Computed values

MACE-MPA-0 (machine-learned potential) gives Al3CoTi2 (P4mm, no. 99) a lowest ω_opt(Γ) (< 0 if imaginary) of 124.9 cm^-1.
DFT (PBE) predicts that ordered Al0.5In0.5 (P4/mmm, no. 123) has an average DOS within approximately ±0.4 eV of the Fermi level of 0.444 states/eV per atom.
r2SCAN meta-GGA gives CaGeSi (Cm, no. 8) (remark: doubtful) an average DOS within approximately ±0.4 eV of the Fermi level of 0.144 states/eV per atom.
PET-OMat-S (machine-learned potential) predicts that the vacancy-ordered double perovskite TiRb2Cl6 (111) surface (Fm-3m, no. 225) (17.7 Å thick film) has a specific surface energy of 0.04 J m-2.
DFT (PBE) gives a neutral Ta-on-Mo antisite in TaWMoP3 (P3m1) (24-atom cell) an average DOS within approximately ±0.4 eV of the Fermi level of 0.379 states/eV per atom.
r2SCAN meta-GGA predicts that a neutral Ru vacancy in MoRu3 (P63/mmc) (24-atom cell, Mo-rich) has a formation enthalpy of 2.62 eV.
DFT (PBEsol) gives a neutral Ge interstitial in β-Ge3N4 (P63/m) (42-atom cell, N-rich) a formation enthalpy of 4.82 eV.
DFT (PBEsol) gives the Sn2CuAu (10-10) surface (P-3m1, no. 164) (3.7 Å thick film) an average DOS within approximately ±0.2 eV of the Fermi level of 0.535 states/eV per atom.